Simulation summary

We ran G0W0@ωB97X-D3(BJ)//ωB97X-D3(BJ) on gaseous Co(CO)(NO)(CNMe) (name: carbonyl(methyl isocyanide)(nitrosyl)cobalt) (remark: not checked against measurements; spin-contaminated) and found that its binding energy of occupied level 1, counted from the highest, with levels of like energy grouped is 7.2 eV, its binding energy of occupied level 2, counted from the highest, with levels of like energy grouped is 7.4 eV, its binding energy of occupied level 3, counted from the highest, with levels of like energy grouped is 7.5 eV, its binding energy of occupied level 4, counted from the highest, with levels of like energy grouped is 7.8 eV, its binding energy of occupied level 5, counted from the highest, with levels of like energy grouped is 8.2 eV and its binding energy of occupied level 6, counted from the highest, with levels of like energy grouped is 8.5 eV.
When gaseous SiBrI2 (name: bromodiiodosilyl radical) is calculated with G0W0@ωB97X-D3(BJ)//ωB97X-D3(BJ) (remark: not checked against measurements), the binding energy of occupied level 1, counted from the highest, with levels of like energy grouped is 8.5 eV, the binding energy of occupied level 2, counted from the highest, with levels of like energy grouped is 9.9 eV, the binding energy of occupied level 3, counted from the highest, with levels of like energy grouped is 10.1 eV, the binding energy of occupied level 4, counted from the highest, with levels of like energy grouped is 10.4 eV, the binding energy of occupied level 5, counted from the highest, with levels of like energy grouped is 10.7 eV and the binding energy of occupied level 6, counted from the highest, with levels of like energy grouped is 11.0 eV.
We ran G0W0@ωB97X-D3(BJ)//ωB97X-D3(BJ) on gaseous AsH(NEtMe)2 (name: bis(ethylmethylamino)arsine) and found that its binding energy of occupied level 1, counted from the highest, with levels of like energy grouped is 7.9 eV, its binding energy of occupied level 2, counted from the highest, with levels of like energy grouped is 8.9 eV, its binding energy of occupied level 3, counted from the highest, with levels of like energy grouped is 9.5 eV, its binding energy of occupied level 4, counted from the highest, with levels of like energy grouped is 11.9 eV, its binding energy of occupied level 5, counted from the highest, with levels of like energy grouped is 12.5 eV and its binding energy of occupied level 6, counted from the highest, with levels of like energy grouped is 13.1 eV.
When gaseous P(iPr)3 (name: triisopropylphosphine) is calculated with G0W0@ωB97X-D3(BJ)//ωB97X-D3(BJ), the binding energy of occupied level 1, counted from the highest, with levels of like energy grouped is 8.1 eV, the binding energy of occupied level 2, counted from the highest, with levels of like energy grouped is 10.3 eV, the binding energy of occupied level 3, counted from the highest, with levels of like energy grouped is 12.0 eV, the binding energy of occupied level 4, counted from the highest, with levels of like energy grouped is 12.4 eV, the binding energy of occupied level 5, counted from the highest, with levels of like energy grouped is 13.6 eV and the binding energy of occupied level 6, counted from the highest, with levels of like energy grouped is 13.8 eV.